First-principles data

compound & case & theory & remark & height h above the top non-H atom of the adsorbate-free slab [Å] \\
\hline
pristine (0001) facet of β-phase Si3N4 & C atom (in C5MoO5; bonded to O and Mo, and to N of the surface; C-O 1.35 Å, C-Mo 2.46 Å, C-surface N 1.33 Å) of reacted Mo(CO)6 (split into C5MoO5 (on N and Si) and CO (on N and Si)), coverage 0.67 per nm² & r2SCAN+rVV10 & the surface is metastable, as it has a lower form; other products may be lower & 0.8 \\
fluorinated wurtzite-phase ZnO(10-10) carrying 11.9 F/nm² & Cl atom (in Cl2HSi; bonded to Si; Cl-Si 2.07 Å) of reacted SiHCl3 (split into Cl2HSi (on O) and Cl (on Zn)), coverage 0.75 per nm² & r2SCAN+rVV10 & the surface is metastable, as it has a lower form; other products may be lower & 1.0 \\